Compound & Symmetry & System & Theory & Remark & Result & expt. \\
\hline
La2O3(0001)–Ga(010) interface & - & - & r2SCAN+rVV10 & - & spacing 1.79 Å & - \\
SiGe(110) covered by Sc3Si5 & - & - & r2SCAN with HSE06 band edges & - & electron barrier 0.677 eV; hole barrier 0.358 eV & - \\
PbBi2Te4 on In2Se3-up & - & - & HSE06 with r2SCAN's spin-orbit shift & - & theoretical lower sheet's gap 1.50 eV & - \\
Ni(001) on ZrO2(210) (polar orthorhombic hafnia structure) & - & - & r2SCAN+rVV10 & this method failed a lab check: a work of adhesion's change between two substrates & work of separation 1.73 J/m²; work of adhesion (at most twice the metal's surface energy) 1.73 J/m²; contact angle 114 degrees & Ni on ZrO2: work of adhesion = 0.9 J/m² (liquid metal) \\
In(101) (I4/mmm) on top of Ir2P(111) (Fm-3m) & - & - & r2SCAN+rVV10 & - & work of separation 2.43 J/m²; shortest distance across 2.66 Å; contact potential -1.12 eV & - \\
NbB(001) (Cmcm) on top of SnSe(100) (Pnma) & - & - & r2SCAN+rVV10 & this method failed a lab check: work of separation & work of separation 1.67 J/m² & - \\
MgWO4(010)–Bi(0001) interface & - & - & r2SCAN+rVV10 & - & spacing 2.86 Å & - \\
double-layer TaCoTe3 & - & - & r2SCAN+rVV10 & - & normal stiffness 48.7 GPa/nm; shear stiffness 21.6 GPa/nm; gap between the layers' outermost nuclei 2.64 Å & - \\
amorphous SiO2/HfO2 interface modified by an oxide layer of 75 at.% Mg and 25 at.% U on a cation basis & - & - & r²SCAN & a learned potential made the glass & threshold shift -0.294 V; added thickness 2.11 Å; energy per cation from its crystalline oxide 0.096 eV & - \\
monolayer BiOCl on Cu3Au(111) & - & - & r2SCAN+rVV10 & - & unrelaxed work of separation 0.400 J/m²; spacing 2.83 Å; work function of the contact 4.92 eV; change of vacuum level on adding the sheet -0.436 eV & - \\
CaIn2P2 (calcium indium phosphide) & No. 194 & (10-11)-oriented surface & r2SCAN+rVV10 & may be polar & surface energy 0.99 J/m2 & - \\
C-terminated W2C(110)–Cu(001) interface & - & - & r2SCAN+rVV10 & - & work of separation 2.87 J/m²; work of adhesion (at most twice the metal's surface energy) 2.87 J/m²; contact angle 65.2 degrees; spacing 1.83 Å & - \\
TiSi(001) (Pnma) on top of GaP(110) (F-43m) & - & - & r2SCAN+rVV10 & - & shortest distance across 2.26 Å; interface dipole -0.792 eV & - \\
Ag(111) (Fm-3m) on Ag2ZnSiS4(010) (Pc) & - & - & r2SCAN+rVV10 with HSE06 band edges & this method failed a lab check: a barrier's change between two metals on one substrate & electron barrier 1.33 eV; hole barrier 1.65 eV & - \\
Fm-3m Ni(111) on P63mc CdSe(10-10) & - & - & r2SCAN+rVV10 & - & shortest distance across 2.40 Å; interface dipole 0.241 eV & - \\
Pm-3m Ca3PN(100) on R-3m BaGeF6(11-20) & - & - & r2SCAN+rVV10 & - & work of separation 0.460 J/m²; shortest distance across 2.33 Å; interface dipole 0.0921 eV & - \\
Fm-3m Co2FeAl(100) on Pnma YCuS2(100), fit 2 & - & - & r2SCAN+rVV10 with HSE06 band edges & this method failed a lab check: a barrier's change between two metals on one substrate & electron barrier 0.871 eV; hole barrier 1.78 eV & - \\
Cmc21 Al4CO4(110) on P63/mmc MoTe2(0001) & - & - & r2SCAN+rVV10 with HSE06 band edges & - & valence offset (film less substrate) -1.84 eV; conduction offset (film less substrate) 2.16 eV & - \\
Ta(110) (Im-3m) on top of ZnSnO3(11-20) (R3c) & - & - & r2SCAN+rVV10 & - & shortest distance across 2.02 Å; interface dipole -0.369 eV & - \\
LaRh(010) (Cmcm) on top of TiN(100) (Fm-3m) & - & - & r2SCAN+rVV10 & - & work of separation 1.08 J/m²; shortest distance across 2.68 Å; contact potential 0.0211 eV & - \\
SnS on MoTe2 & - & - & r2SCAN+rVV10 & - & binding energy 19.6 meV/Å²; spacing 3.57 Å; interface dipole 0.0223 eV & - \\
Zn4BeS5 (zinc beryllium sulfide) & No. 119 & - & HSE06 & - & least vertical distance from the electrons' band to the next, near its edge, in HSE06, up to 5 eV 0.33 eV & - \\
NbN(100) (Fm-3m) on CaGa2As2(11-20) (R-3m) & - & - & r2SCAN+rVV10 with HSE06 band edges & this method failed a lab check: a barrier's change between two metals on one substrate & electron barrier 0.833 eV; hole barrier -0.430 eV & - \\
MoS2(0001) (P63/mmc) on top of PtF4(010) (Fdd2), coincidence cell 2 & - & - & r2SCAN+rVV10 & - & work of separation 0.510 J/m²; shortest distance across 2.73 Å; interface dipole -3.69 eV & - \\
KI(110) (Fm-3m) on top of In2O3(110) (Ia-3) & - & - & r2SCAN+rVV10 & - & work of separation 0.592 J/m²; shortest distance across 2.74 Å; interface dipole -0.564 eV & - \\
AlAs0.6875P0.3125/Al0.8125Ga0.1875As on GaAs(001) & - & - & HSE06 + spin-orbit coupling & - & electron barrier from the first layer into the second 0.255 eV; hole barrier from the first layer into the second -0.217 eV; theoretical first layer's gap 1.93 eV; theoretical second layer's gap 1.97 eV & - \\
R-3c Ba3W2O9(11-20) on P42/mnm TiO2(100) & - & - & r2SCAN+rVV10 & - & work of separation 0.673 J/m²; shortest distance across 1.75 Å; interface dipole -2.29 eV & - \\
Al(100) (Fm-3m) on top of KAuO2(010) (Pmmm) & - & - & r2SCAN+rVV10 & - & shortest distance across 3.54 Å; interface dipole 1.39 eV & - \\
R-3m KPrO2(10-14) on I-4 Cu2ZnSnS4(001) & - & - & r2SCAN+rVV10 with HSE06 band edges & 4f levels left out & valence offset (film less substrate) -2.01 eV; conduction offset (film less substrate) 1.68 eV & - \\
CaCO3(10−14)–Rh(001) interface & - & - & r2SCAN+rVV10 & - & spacing 2.29 Å & - \\
Ca3Ti2O7(110) (Cmc21) deposited on Sr3SiO5(110) (P4/ncc) & - & - & r2SCAN+rVV10 with HSE06 band edges & - & valence offset (film less substrate) -0.760 eV; conduction offset (film less substrate) -2.34 eV & - \\
SrF2(111)–Cu(111) interface & - & - & r2SCAN+rVV10 & this method failed a lab check: a work of adhesion's change between two substrates & work of separation 0.460 J/m²; work of adhesion (at most twice the metal's surface energy) 0.461 J/m²; contact angle 139 degrees & - \\